Simulation summary

| formula | symmetry | system | theory | remark | result |
|---|---|---|---|---|---|
| Cu$_2$MgSiSSe$_3$ | P1 | P1-type order, 50% pairs of dissimilar atoms | HSE | - | calculated energy gap 2.01 eV |
| Pt$_2$Ca$_3$Sr$_2$ | C2/m | - | LDA | - | formation energy from the elements -0.66 eV per atom |
| Co$_4$FeRu | Pmmm | - | SevenNet-0 (machine-learned potential) | without LO-TO splitting | ω$_{max}$(Γ) 325 cm^-1 |
| SnIrZrLi | P$\bar{4}$3m | - | PET-OMAD-S (machine-learned potential) | - | highest Gamma-point phonon wavenumber of the calculated cell 439.6 cm^-1; ΔE vs. F$\bar{4}$3m order 223.1 meV per atom |